C8H10Cl2N6Zn [C2/c]; r2SCAN+rVV10; distance to the next valence band: 0.00 eV
Ag2 Rb1 Sb1 Se4 [I4̄2m]; r2SCAN+rVV10; distance to the next valence band: 1.06 eV
La2 Mo1 O12 Te3 [Pnma]; DFT (r2SCAN); distance to the next valence band: 0.00 eV
C7H16N2O [P21212]; r2SCAN+rVV10; distance to the next valence band: 0.00 eV
As1 F6 K3 [P2₁/c]; DFT (r2SCAN); distance to the next valence band: 0.00 eV
O6 Ti1 W1 Zn1 [P3̄1c]; DFT (r2SCAN); distance to the next valence band: 0.05 eV
C4H7LiO6 [P21/c]; r2SCAN+rVV10; distance to the next valence band: 0.00 eV
Rb4TeSe [P4/mmm]; r2SCAN+rVV10; distance to the next valence band: 0.00 eV